Computed values

When Sr2ZrTiO6 in P4mm is calculated with PBE, the lowest optical phonon frequency at Γ (imaginary shown as negative) is -159.3 cm^-1, the ⟨ε_∞⟩ is 5.092, the directionally averaged long-wavelength refractive index is 2.256 and the signed birefringence (n_ε − n_ω) is -0.076.
We ran PET-OMAD-S+D3(BJ) (machine-learned potential) on Cd2AsCl in P3m1 (-2.4% isotropic strain within the (0001) plane) and found that its lowest optical phonon frequency at Γ (imaginary shown as negative) is 21.22 cm^-1.
We ran MACE-MPA-0 (machine-learned potential) on AgLiTa2O6 in R3 and found that its lowest optical phonon frequency at Γ (imaginary shown as negative) is 62.80 cm^-1.
We ran SevenNet-l3i5 (machine-learned potential) on ZrNbN2 in P4/mmm (ε_biax = -3.6% in the (110) plane, all other strains zero) and found that its lowest optical phonon frequency at Γ (imaginary shown as negative) is 106.8 cm^-1.
When Ta2W3 in C2/m is calculated with MACE-MPA-0 (machine-learned potential), the lowest optical phonon frequency at Γ (imaginary shown as negative) is 119.2 cm^-1.
We ran GFN1-xTB (tight binding) on GeSi3 in Imm2 (+1.5% isotropic strain within the (010) plane) and found that its lowest optical phonon frequency at Γ (imaginary shown as negative) is 69.60 cm^-1.
When AlBNAs in R3m (-1.5% isotropic strain within the (0001) plane) is calculated with PBE, the lowest optical phonon frequency at Γ (imaginary shown as negative) is 157.1 cm^-1.
We ran PBEsol on HgZnSe2 in R3m (ε_biax = +2% in the (0001) plane, all other strains zero) and found that its lowest optical phonon frequency at Γ (imaginary shown as negative) is 34.16 cm^-1.
When lithium selenoindate (LiInSe2) in P-4m2 is calculated with WC, the lowest optical phonon frequency at Γ (imaginary shown as negative) is 56.93 cm^-1.
When CdHgTe2 in P3m1 (+1% isotropic strain within the (0001) plane) is calculated with PBEsol, the lowest optical phonon frequency at Γ (imaginary shown as negative) is 22.79 cm^-1.
When B20 cobalt monosilicide in P2_13 (+1.5% isotropic strain within the (111) plane) is calculated with GFN1-xTB (tight binding), the lowest optical phonon frequency at Γ (imaginary shown as negative) is 158.1 cm^-1.
When alpha-germanium(II) telluride (at 1.5 GPa) is calculated with LDA, the lowest optical phonon frequency at Γ (imaginary shown as negative) is 74.63 cm^-1.
When gallium monophosphide (GaP) in P6_3/mmc is calculated with rev-vdW-DF2, the lowest optical phonon frequency at Γ (imaginary shown as negative) is -128.6 cm^-1.
We ran PBEsol on ScInN2 in R-3m and found that its lowest optical phonon frequency at Γ (imaginary shown as negative) is 133.2 cm^-1.
When TlSbTi2O6 in Amm2 is calculated with MACE-MPA-0 (machine-learned potential), the lowest optical phonon frequency at Γ (imaginary shown as negative) is 22.12 cm^-1.
We ran PET-MAD-S 1.6 (machine-learned potential) on HfTiN2 in P4/nmm (with the lattice vectors of HfScN2) and found that its lowest optical phonon frequency at Γ (imaginary shown as negative) is 94.93 cm^-1.
We ran LDA on Co2HfSi2 in I4/mmm and found that its lowest optical phonon frequency at Γ (imaginary shown as negative) is 146.5 cm^-1.
We ran PBE+D3(BJ) on CdI2-type magnesium dibromide (-0.5% isotropic strain within the (0001) plane) and found that its lowest optical phonon frequency at Γ (imaginary shown as negative) is 93.37 cm^-1, its ⟨ε_∞⟩ is 3.444 and its directionally averaged long-wavelength refractive index is 1.856.
We ran MACE-MPA-0 (machine-learned potential) on ScBiAl2O6 in P4/mmm and found that its lowest optical phonon frequency at Γ (imaginary shown as negative) is -287.2 cm^-1.
When Ge3Si5 in Pmm2 (+3% biaxial strain in the (001) plane, other dimensions held) is calculated with PET-OMat-S (machine-learned potential), the lowest optical phonon frequency at Γ (imaginary shown as negative) is 84.97 cm^-1.
When L10 NiZn (ε_biax = +3% in the (001) plane, all other strains zero) is calculated with PET-MAD-S 1.6 (machine-learned potential), the lowest optical phonon frequency at Γ (imaginary shown as negative) is 206.1 cm^-1.
When zinc blende aluminum monophosphide (+1.2% isotropic strain within the (110) plane) is calculated with PET-MAD-S 1.6 (machine-learned potential), the lowest optical phonon frequency at Γ (imaginary shown as negative) is 421.5 cm^-1.
We ran PBEsol on InAlO3 in R3c and found that its lowest optical phonon frequency at Γ (imaginary shown as negative) is 144.8 cm^-1 and its ⟨ε_∞⟩ is 4.213.
We ran PET-OMat-S (machine-learned potential) on half-Heusler yttrium platinum antimonide (+1% isotropic strain within the (001) plane) and found that its lowest optical phonon frequency at Γ (imaginary shown as negative) is 118.3 cm^-1.